Simulation summary

Formula & Theory & Activation entropy at 298 K and 1 bar (from separated reactants, singlet path) [J/(mol K)] & Zero-point contribution to the activation enthalpy (from separated reactants, singlet path) [kJ/mol] \\
\hline
addition reaction WOCl4 + NH3 → W(NH2)(OH)Cl4 in the gas phase & ωB97X-D3(BJ) & -144.5 & -1.1 \\
vapor-phase ligand exchange between MoO2F2 and SiH3N(CH3)2 giving MoO2(N(CH3)2)F and SiH3F & ωB97X-D3(BJ) & -199.4 & 8.5 \\